Within PBE+D3(BJ)+SOC, Al3In3P4As2 in Cm (remark: doubtful: it includes the strain energy of another functional's geometry) is found to have an energy of formation of -0.33 eV/atom.

Within PBE, PtCoNi2Al4 in P4mm is found to have an energy of formation of -0.71 eV/atom.

L12 PtNi3 was studied in PBE, where its energy of formation equals -0.07 eV/atom.

Within r2SCAN+rVV10, rock-salt PbTe in Fm-3m (remark: doubtful: it includes the strain energy of another functional's geometry) is found to have an energy of formation of -0.50 eV/atom. In experiments on PbTe (Fm-3m), the formation enthalpy is -70.8 kJ/mol, or -0.36688 eV/atom (altaite, 298.15 K).

WVS4 in P-6m2 was studied in PBEsol (remark: doubtful: it includes the strain energy of another functional's geometry), where its energy of formation equals -0.95 eV/atom.

TaNbN2 in P-6m2 was studied in PBE (remark: doubtful: it includes the strain energy of another functional's geometry), where its energy of formation equals -1.03 eV/atom.

Within PBE, YScInN3 in Imm2 is found to have an energy of formation of -1.04 eV/atom.

Within PBE, Ca9SnGe2O3 in P-3m1 is found to have an energy of formation of -1.59 eV/atom.